{"compound": "cubic zirconium carbide", "system": "under uniaxial strain of +2% in the [111] direction", "method": "DFT-PBEsol", "density of states N(E) averaged over approximately EF ± 0.2 eV [states/eV per atom]": 0.154, "mean Fermi speed [10⁵ m/s]": 5.312, "strain-induced change in total energy [meV/atom]": 6.059, "stress along the uniaxial loading direction (positive for tension) [GPa]": 7.712}